According to PET-MAD (a learned potential), oxygen on a monolayer of Re on W on Ta(110) at -4.9% strain has an O adsorption energy at 1/4 ML coverage of -4.14 eV, a differential O adsorption energy from 1/4 to 1/2 ML of -4.13 eV, an adsorption energy E_ads of the O added between 1/2 and 1 ML of -3.51 eV and a perpendicular O–substrate stretch at θ = 1/4 ML of 492 cm⁻¹.

At the PET-MAD (a learned potential) level, As migration along O–Si⁴⁺–O at the Si(111)/SiO2 interface (model A, site 1, Si–O–Si angles 117° and 117°) shows a defect formation energy relative to the atom in c-Si of 3.95 eV and a reaction energy ΔE for the diffusion step of -0.120 eV.

At the OrbMol (a learned potential, on PBE0 structures) level, the reaction between H3Si-OCF3 and HF shows a reaction barrier height ΔE‡ of 0.972 eV and an energy of reaction of -0.370 eV.

According to PET-MAD (a learned potential), a Σ9(221) grain boundary in Mo with O in hole 1 has a segregation energy normalized by the number of defects of -2.30 eV, a boundary energy γ of 0.778 J/m2 and a GB excess volume of 0.387 Å.

At the PET-MAD (a learned potential) level, the Cu Σ5(210) GB with a vacancy at its small-volume site shows a segregation energy normalized by the number of defects of -1.18 eV, a boundary energy γ of 0.976 J/m2 and a GB excess volume of 0.343 Å.

At the r2SCAN (VASP, relaxed) level, the phosphorus impurity occupying silicon site 2 in plane 3, surrounded by 4 Si, at an amorphous Ti0.50Si0.50 contact on silicon (sample 10) shows a segregation energy relative to the bulk of -0.286 eV, a change in electron Schottky barrier height of -0.355 eV and an added volume ΔV from the dopant of 0.0554 Å³.

At the PET-MAD (a learned potential) level, O2 on a monolayer of Re on Os(0001) at -3% strain, with oxygen at 1/2 ML shows an Ea for O2 dissociation of 0.00 eV and a ΔE for dissociative adsorption of O2 of -7.61 eV.

According to LDA (SIESTA, on a learned potential's structure, single-ζ), a Σ11(113) copper grain boundary with carbon occupying interstice 2 and sulfur replacing the host atom at the spacious site has a specific resistance of 0.9775 fΩ m².

At the r2SCAN (VASP, relaxed) level, Ga for Si in plane 2 (site 1, with 2 Ge and 2 Si as neighbours) at a contact of amorphous Ti0.50(Si,Ge)0.50 on Si0.5Ge0.5, sample 9 shows a segregation energy relative to the bulk of -0.642 eV, a change in electron Schottky barrier height of 0.277 eV and an added volume ΔV from the dopant of -1.78 Å³.

At the PET-MAD (a learned potential) level, O migration along the Si⁰–Si²⁺–O path at the Si(001)/SiO2 interface under +5.0% strain (model B, entry 31, Si–Si bond length 2.34 Å, Si–O–Si bond angle 143°) shows a reaction energy ΔE for the diffusion step of 4.98 eV and a migration energy of 5.21 eV.

At the PET-MAD (a learned potential) level, the Cl-doped Ir Σ3(111) GB (substitution at the open site, 2-fold cell) shows a segregation energy normalized by the number of defects of -1.69 eV, a boundary energy γ of -2.02 J/m2 and a GB excess volume of 1.43 Å.

According to LDA (SIESTA, on a learned potential's structure, single-ζ), a Σ27(552) grain boundary in Mo with S in hole 1 and S for its tight atom has a specific resistance of 1.090 fΩ m².

At the r2SCAN (our DFT code, relaxing) level, a Σ27(115) grain boundary in Cu with C in hole 1 and O for its roomy atom and its tight atom taken out shows a segregation energy normalized by the number of defects of -1.10 eV, a boundary energy γ of -1.25 J/m2, a GB excess volume of 1.33 Å and a specific resistance of 1.555 fΩ m².

According to LDA (CP2K, unrelaxed, minimal basis), the Σ13(510) boundary of Cu with O segregated to both the spacious and the compact substitutional site has a specific resistance of 0.9842 fΩ m².

According to ωB97M-V (Psi4, def2-TZVPD), the insertion of SnCl(PH2) into the H3Sn–NH2 bond has a prereactive complex binding energy of 104.40 kJ/mol, an E(TS) − E(separated reactants) for insertion of -2.82 kJ/mol and a reaction energy ΔE of -87.78 kJ/mol.

According to HSE06 (CP2K, on a learned potential's structure, spin orbit: False), the As jump along Ge-O-Si(IV), with Ge substituted for Si(III), across Si-O-Si linkage no. 33 (149°) in model A of the Si(111)–SiO2 interface at a strain of -5.0% has a defect formation energy relative to the atom in c-Si of 2.35 eV and a reaction energy ΔE for the diffusion step of 1.54 eV.